Simulation summary

Within DFT (PBEsol), Mg₂ZnCd₃Se₃Te₃ [Cm] is found to have a volume of 29.5 Å³ per atom.
BaAgIn2 [R3m] was studied in PET-OMAD-S (machine-learned potential), where its elastic constant C44 equals 17.83 GPa, its Poisson's ratio (Hill average) equals 0.279, its longitudinal speed of sound in a polycrystal equals 3.087 km/s, its transverse speed of sound in a polycrystal equals 1.710 km/s and its elastic Debye temperature equals 182.8 K.
Within DFT (PBEsol), Rh2In2Sn [P-3m1] is found to have an elastic constant C33 of 226.7 GPa, an elastic constant C44 of 53.82 GPa, a Drude plasma energy (mean over directions) of 5.234 eV, a Drude plasma energy (in the basal plane) of 5.611 eV, a Drude plasma energy (along c) of 4.384 eV and a resistivity times mean free path, ρλ (mean over directions) of 12.46 10⁻¹⁶ Ω m².
Within DFT (r2SCAN), TiRu₄Al₃ [I4/mmm] is found to have a lowest optical phonon at the zone centre (negative if imaginary) of 157.8 cm⁻¹.
RuW₂N₃ [Cm] was studied in DFT (r2SCAN), where its volume equals 10.6 Å³ per atom.
MgCd₂CoO₄ [R3m] was studied in LDA+U (remark: not the ground state), where its net magnetic moment equals 0.37 μB per atom.
HgMn3S2Te2 [R3m] was studied in optB88-vdW (remark: not the ground state), where its density of states within about 0.2 eV of the Fermi level equals 0.438 states/eV per atom, its spin polarisation near the Fermi level equals -70.49 % and its largest spin moment on one atom equals 4.360 μB.
Within PBEsol+DMFT, PtRh₂ [P3̄m1] (using the PtPd₂ cell parameters) is found to have a largest lasting moment of a d shell in the paramagnet of 0.202 μB, a largest instantaneous moment of a d shell of 1.329 μB and a mass enhancement of the quasiparticles of 1.213.
Zr₂AuAl₃ [R3̄m] was studied in PET-OMat-S (machine-learned potential), where its elastic constant C44 equals 78.20 GPa, its Poisson's ratio (Hill average) equals 0.225, its longitudinal speed of sound in a polycrystal equals 5.633 km/s, its transverse speed of sound in a polycrystal equals 3.357 km/s and its elastic Debye temperature equals 423.4 K.
Within DFT (r2SCAN), Rb₂MgCdF₆ [Fm3̄m] is found to have a calculated smallest direct gap of 6.037 eV.
Within DFT (LDA), BaCa₃Pb₈ [R32] is found to have a density of states within about 0.4 eV of the Fermi level of 0.443 states/eV per atom.
Ca₂OBrI [C2/m] was studied in DFT (PBEsol), where its hole mass (harmonic mean over directions) equals 0.782 m_e, its shear modulus (Hill average) equals 9.17 GPa, its Young's modulus (Hill average) equals 24.48 GPa, its Poisson's ratio (Hill average) equals 0.336 and its longitudinal speed of sound in a polycrystal equals 3.176 km/s.
Within MS2, AcAgOSe [P4/nmm] is found to have a calculated band gap of 1.29 eV.
Ca₃In₆Bi₂Sb [C2/m] was studied in PET-OMat-S (machine-learned potential), where its transverse speed of sound in a polycrystal equals 1.232 km/s and its elastic Debye temperature equals 135.4 K.
Within hybrid DFT (HSE06), Y₅Mg [P6̄m2] is found to have a formation energy of 0.03 eV per atom.
Hg₄ZnS₂Te₃ [R3m] was studied in r²SCAN+rVV10, where its volume equals 29.6 Å³ per atom.
Within DFT (r2SCAN), Sr₄Pd₄SbAs₃ [Imm2] is found to have a density of 6.298 g/cm³, a mean distance to the nearest neighbour of 2.757 Å, a lattice constant a of 4.353 Å, a lattice constant b of 18.13 Å, a lattice constant c of 7.503 Å and a mean distance from Sb to its 3 nearest neighbours of 2.591 Å.
Mo₂W₃C₅ [Amm2] was studied in DFT (r2SCAN), where its resistivity at 300 K equals 11.3 μΩ cm.
Within PET-OMAD-S (machine-learned potential), InAl₂PAs₂ [Immm] (remark: without LO-TO splitting) is found to have a highest zone-center phonon frequency of 284 cm⁻¹.
Sr2Al2Si2PN5 [P1] was studied in TPSS (remark: doubtful: it includes the strain energy of another functional's geometry), where its energy of mixing from SrAlSiN3 and SrAlSiP3 in the P21 structure equals 95.36 meV/atom.
Ce2N2Se [P-3m1] (-1% biaxial strain in the (0001) plane) was studied in r²SCAN+rVV10+SOC, where its energy relative to the unstrained cell equals 2.715 meV/atom and its mean in-plane stress, positive in tension equals -2.409 GPa.
Within DFT (r2SCAN), TiTaC2 [R3m] is found to have a volume of 10.9 Å³ per atom.
HfTa₂Ge₂Si₄ [C222] was studied in MACE-MPA-0 (machine-learned potential), where its lowest optical phonon at the zone centre (negative if imaginary) equals 103.7 cm⁻¹.
TaPt₂S₃Se₃ [P3m1] (uniaxial strain ε = -0.8% along [11̄00]) was studied in rVV10 (remark: without LO-TO splitting), where its highest zone-center phonon frequency equals 313 cm⁻¹.